Computed values

| compound | system | functional | remark | result |
|---|---|---|---|---|
| amorphous In2O3 (a-In2O3) | O atom (of a hydroxyl; neighbours In at 2.20 Å (which has 6 O), In at 2.26 Å (3 O), In at 2.44 Å (6 O); H at 0.973 Å; 0.97 Å from the defect) at interstitial H (charge -1; as a hydroxyl; nearest metals In at 2.6 Å, In at 2.7 Å, In at 2.8 Å, In at 3.5 Å and In at 3.6 Å) | HSE06 on r2SCAN geometries | such values missed their lab check; a learned potential made the glass; the structure isn't a minimum in HSE06; it may ionize in a larger cell; metals trap two of the electrons, and in HSE06 such forms are almost never as stable as charge +1; includes a lasting rearrangement of the glass | ¹⁷O quadrupolar coupling constant C_Q -5.89 MHz; electric-field-gradient (EFG) asymmetry η 0.44 |
| Si(100)-(2×1):H with one H bonded to each Si of every dimer | gain peak (mostly the umbrella of CH3 bonded to C) in the infrared difference spectrum (after less before, reacting groups only, field normal to the surface, 20 cm-1 line width) of the step Si-H* + Hf(NEtMe)4 → Si-Hf(NEtMe)3* + HNEtMe, cell area 1.2 nm² | r2SCAN+rVV10 | the product may have lower forms | harmonic frequency 1383 cm⁻¹ |
| P_Si–H complex near the SiO2/Si(001) interface (model 3) | 3.4 Å from interface 1 on the Si side | HSE | one site in one model; a metastable level; this method missed its lab check | thermodynamic transition level ε(+2/+1) relative to the Si valence band maximum 0.54 eV |
| alpha-gallium nitride | Mn-for-Ga substitution neighboring an In-for-Ga substitution, charge -1, spin 5/2, about Cs symmetry, nucleus: Ga with 4 N at 1.90 to 1.96 Å, 3.18 Å from the atom with the most spin, mean of 2 alike | PBEsol on HSE06 geometries | the isotropic part lacks core polarization | Fermi contact term for ⁶⁹Ga 11.8 MHz; ⁶⁹Ga anisotropic hyperfine parameter b (A∥ = a + 2b) 0.55 MHz |